| crystal | space group | system | functional | remark | result |
|---|---|---|---|---|---|
| orthorhombic Fe₉PtSn₂ | Cmmm | +1.2% [100] uniaxial strain | MACE-MPA-0 (machine-learned potential) | - | energy relative to the unstrained cell 0.975 meV/atom; uniaxial stress, positive in tension 1.862 GPa |
| tetragonal PbCu₂S₂ | I4/mmm | - | AM05 | without LO-TO splitting | highest zone-center phonon 291 cm⁻¹ |
| rhombohedral InPd₂BiSb₂ | R3m | - | PET-OMat-S (machine-learned potential) | - | elastic constant C44 16.44 GPa |
| cubic gallium nitride | - | +2.4% [001] uniaxial strain | revPBE+D3 | - | energy relative to the unstrained cell 3.261 meV/atom; uniaxial stress, positive in tension 3.935 GPa |
| cubic Cu₂CdPb | Fm-3m | - | PET-OMat-S (machine-learned potential) | - | lowest optical phonon at the zone centre (negative if imaginary) 61.55 cm⁻¹ |
| tetragonal Cd₃Sn₂Se₂Te₃ | I4mm | 2 GPa | GGA-PBE | - | density of states within about 0.2 eV of the Fermi level 0.205 states/eV per atom |
| rhombohedral Lu₂PBi | R-3m | - | MACE-MPA-0 (machine-learned potential) | - | volume 24.9 Å³ per atom |
| trigonal InGa₂Al₃N₆ | P3m1 | biaxial ε∥ = -0.8%, (10-10) plane | r²SCAN | - | volume 11.4 Å³ per atom |
| B3As2Sb | Imm2 | Cm order | PET-MAD-S 1.6 (machine-learned potential) | - | volume 15.1 Å³ per atom |
| Ge4SSe3 | Pm | - | rev-vdW-DF2 | - | electron effective mass 0.25 electron masses |
| CoAl2 | Cmmm | at 10 GPa | DFT-LDA | - | volume 11.6 Å³ per atom |
| Cr2PGe | P-6m2 | - | r2SCAN+rVV10 | - | density of states within about 0.2 eV of the Fermi level 0.615 states/eV per atom; mean Fermi velocity 2.437 10⁵ m/s |
| tetragonal Pb₂CuTlO₅ | P4/mmm | - | MACE-MPA-0 (machine-learned potential) | - | formation energy -0.87 eV per atom |
| MgCdZn2O4 | Amm2 | -1.6% uniaxial strain along [010] | r²SCAN | - | theoretical band gap 1.17 eV |
| orthorhombic TlYCdN₂ | Pmm2 | - | GGA-PBEsol | - | volume 21.3 Å³ per atom |
| trigonal ordered HfMo₀.₅W₀.₅Fe₄ | P3m1 | - | GGA-PBEsol | doubtful | density of states within about 0.4 eV of the Fermi level 1.268 states/eV per atom; spin polarisation near the Fermi level 2.43 %; largest spin moment on one atom 1.144 μB |